Calculated properties

With HSE06+rVV10 on r2SCAN+rVV10 geometries, we obtain for 1T-SnS$_{2}$ monolayer, free-standing, with adjacent upper-face and lower-face S vacancies at minimum separation and one Sb atom (remark: not checked against measurements) a barrier to pass through the sheet from where it lands of 1.90 eV and a barrier to pass through the sheet from its deepest site of 2.08 eV.